Relaxed structures from a DFT study of the aqueous oxidation of the Si-Ge bond of SiH(GeH3)(OH)-GeH3 (a cluster model of SiGe) by H2O2 with F⁻; 3 further explicit waters, its parts already together, multistep oxidation

They can include metastable forms and fragments. Learned potentials proposed many of the starting structures.

The reactants' complex (1 F, 2 Ge, 16 H, 6 O and 1 Si atoms, charge -1, singlet), relaxed in B3LYP-D4 in a continuum of water:
26
pbc="F F F"
O 1.108 0.805 1.287
Si 1.355 1.471 -0.211
Ge -0.051 3.378 -0.567
Ge 1.032 -0.069 -2.025
O 2.372 -1.336 2.307
O 2.048 -2.305 1.286
F -1.167 0.103 1.99
O -2.588 0.102 -0.184
O -0.597 -2.448 1.609
O -1.85 -2.444 -0.903
H 0.158 0.547 1.573
H 2.779 1.902 -0.229
H 0.307 4.066 -1.902
H 0.091 4.424 0.561
H -1.537 2.966 -0.641
H 1.519 -1.495 -1.692
H 1.828 0.425 -3.256
H -0.448 -0.163 -2.45
H 1.996 -0.494 1.931
H 1.056 -2.418 1.398
H -2.057 0.157 0.659
H -2.219 0.792 -0.756
H -0.826 -1.506 1.825
H -1.002 -2.579 0.721
H -2.135 -1.509 -0.741
H -1.172 -2.374 -1.593

The products' complex (1 F, 2 Ge, 16 H, 6 O and 1 Si atoms, charge -1, singlet), relaxed in B3LYP-D4 in a continuum of water:
26
pbc="F F F"
O 2.102 1.124 -0.065
Si 1.645 0.437 1.354
Ge 2.076 -1.918 1.326
Ge -0.939 1.06 3.126
O 0.029 0.681 1.614
O -1.464 -1.316 0.097
F -1.156 -0.077 -2.248
O -2.627 -0.188 -4.402
O -1.203 2.065 -0.648
O 1.418 -0.267 -2.23
H 1.619 -1.187 -1.996
H 2.405 1.136 2.421
H 1.218 -2.662 2.372
H 1.771 -2.533 -0.057
H 3.559 -2.217 1.645
H -2.139 1.859 2.608
H -1.331 -0.296 3.727
H -0.01 1.872 4.039
H -1.388 -0.91 -0.8
H -1.011 -0.673 0.674
H -2.79 0.73 -4.663
H -2.069 -0.122 -3.581
H -1.213 1.312 -1.287
H -0.786 1.68 0.146
H 0.419 -0.223 -2.27
H 1.863 0.633 -0.904

An intermediate (1 F, 2 Ge, 16 H, 6 O and 1 Si atoms, charge -1, singlet), relaxed in B3LYP-D4 in a continuum of water:
26
pbc="F F F"
O 1.516 -0.15 -1.534
Si 0.611 0.626 -0.187
Ge 1.959 2.622 -0.26
Ge 1.107 -1.116 1.395
O -1.504 0.7 1.689
O -0.459 1.561 1.153
F 0.468 2.442 3.19
O -3.275 0.108 -0.291
O -2.056 -2.291 -0.826
O -0.02 -2.049 -2.648
H 2.433 -0.398 -1.339
H -0.631 0.546 -0.988
H 1.941 3.218 -1.691
H 1.598 3.78 0.7
H 3.442 2.267 0.019
H 1.03 -0.708 2.886
H 0.194 -2.361 1.243
H 2.548 -1.653 1.169
H -2.144 0.597 0.932
H 0.096 2.064 2.309
H -4.154 -0.093 0.065
H -2.883 -0.771 -0.529
H -1.329 -2.207 -1.495
H -1.588 -2.475 0.005
H 0.484 -2.875 -2.705
H 0.613 -1.384 -2.259
